Computed values

According to HSE06 hybrid DFT, ScBiS2 [C2/c] has an electronic density of states near the Fermi level (within about 0.2 eV) of 0.119 states/eV per atom.
According to HSE06+D3(BJ), LaBr2 [R3m] (+1.2% biaxial strain in the (0001) plane) (remark: doubtful: the average over energy may be far from the value at the Fermi level itself, and can even change the other way) has an electronic density of states near the Fermi level (within about 0.2 eV) of 1.240 states/eV per atom.